[r2SCAN+U] Cl₆CoCuRb₂ (C2/m): saturation magnetisation μ_0M_s = 0.096 T
[r2SCAN+rVV10] Na3TcCl8 (C222): saturation magnetisation μ_0M_s = 0.077 T, spin polarization at the Fermi level = 100 %
[r2SCAN] C₄Y₈Zn (C2/m): saturation magnetisation μ_0M_s = 0.048 T, spin polarization at the Fermi level = 30 %
[r2SCAN+U] Ir₂NiO₆ (P4₂/mnm): saturation magnetisation μ_0M_s = 0.23 T, spin polarization at the Fermi level = 49 %
[r2SCAN] AlRuU (P6̄2m): saturation magnetisation μ_0M_s = 0.45 T, spin polarization at the Fermi level = 16 %
[r2SCAN] Cu₄HfSc (P4/mmm): saturation magnetisation μ_0M_s = 0.034 T, spin polarization at the Fermi level = 13 %
[r2SCAN+rVV10] linarite (CuH₂O₆PbS): saturation magnetisation μ_0M_s = 0.095 T
[r2SCAN] InSc (Cmcm): saturation magnetisation μ_0M_s = 0.097 T, spin polarization at the Fermi level = 25 %
[r2SCAN+rVV10] Ba₃GaO (Pm3̄m): saturation magnetisation μ_0M_s = 0.054 T, spin polarization at the Fermi level = -38 %
[r2SCAN+U] BiCrO₅Zn (P2₁/c): saturation magnetisation μ_0M_s = 0.11 T
[r2SCAN] K₅O₆W (C2/m): saturation magnetisation μ_0M_s = 0.057 T, spin polarization at the Fermi level = -100 %
[r2SCAN] Cs5IrO6 (C2/m): saturation magnetisation μ_0M_s = 0.088 T, spin polarization at the Fermi level = 100 %
[r2SCAN] NiRhRuTa (Pmmm): saturation magnetisation μ_0M_s = 0.037 T, spin polarization at the Fermi level = 15 %
[r2SCAN+U] Cs₂KO₇U₂ (Cmcm): saturation magnetisation μ_0M_s = 0.052 T
[r2SCAN] Ga₂Sc₅Te (I4/mcm): saturation magnetisation μ_0M_s = 0.21 T, spin polarization at the Fermi level = 71 %
[r2SCAN+rVV10] Cs2Y7CBr18 (R-3): saturation magnetisation μ_0M_s = 0.013 T, spin polarization at the Fermi level = 100 %